First-principles data

| Formula | Symmetry | Theory | Shear modulus [GPa] | Young's modulus [GPa] |
|---|---|---|---|---|
| CsCdIn3 | #107 | r²SCAN+rVV10 | 16 | 41 |
| NaMnAsO4 | #62 | r²SCAN+U | 39 | 101 |